Simulation summary

At the r2SCAN+rVV10 level, the band of the antisymmetric Mo-Cl stretch of Cl bonded to Mo (the lower in wavenumber of 2 such; one mode per cell) at the reacting site before the step O-MoCl4* + AlEt3 → O-MoEtCl3* + AlEt2Cl (earlier: MoCl5 binds at O-H and loses Cl as HCl) on α-cristobalite SiO₂(101) slab bearing 4.9 single silanols (≡Si-OH) per square nanometer of surface (lateral cell size 1.6 nm²) shows a mean internuclear distance r of the bonds taking part in the stretch of 2.293 Å and a longitudinal Cartesian force constant between the bonded atoms of 11.0 eV/Å².